{"compound": "monoclinic AgSeO3", "space_group": "P21/m, no. 11", "system": "+4.5% isotropic strain within the (001) plane", "method": "PBEsol", "remark": "without LO-TO splitting", "top zone-centre optical mode [cm-1]": 804}